Calculated properties

compound  case  method  remark  change in transition-state energy from the clean surface, with both energies relative to the gas [eV]
the reaction H2* → 2 H* on Mo(321) precovered with 10.8 O per nm²  1.11 nm² cell  r2SCAN+rVV10//rev-vdW-DF2  the same calculation in rev-vdW-DF2 missed its lab check on clean surfaces' barriers; the clean surface's value is doubtful  0.16
CH₃CH₂OH(ads) → CH₃CHOH(ads) + H(ads) on MeCp-covered Ru(0001) (1.9 MeCp/nm²)  A = 1.59 nm²  optB88-vdW//rev-vdW-DF2  the same calculation in rev-vdW-DF2 missed its lab check on clean surfaces' barriers; the clean surface's cell may differ in width  0.30
reaction AlH3(N(CH3)3)* → AlH3* + N(CH3)3* on Al-terminated γ-TiAl(110) precovered with 7.3 Br per nm²  A = 1.37 nm²  rev-vdW-DF2  this method missed its lab check on clean surfaces' barriers; the layer has a lower arrangement that the search missed; the barrier may be too high, as the path starts above the reactants' lowest state; the saddle has no imaginary mode on a rigid slab; the surface itself rearranges; counts from the reactant's rearranged layer; the top may be too high, as its layer is in a higher form than the reactant's; may include a further rebuilding of the surface  -0.02
elementary step N₂O(ad) → NO(ad) + N(ad) on acac-modified Ir(111) (ligand density 3.1 nm⁻²)  1.61 nm² cell, acac: acetylacetonate  r2SCAN+rVV10//rev-vdW-DF2  the same calculation in rev-vdW-DF2 missed its lab check on clean surfaces' barriers; the layer has a lower arrangement that the search missed; the barrier may be far too high, as the path may not begin at the reactant's lowest pose; the search may have missed a lower arrangement of the layer; the clean surface's cell may differ in width  0.28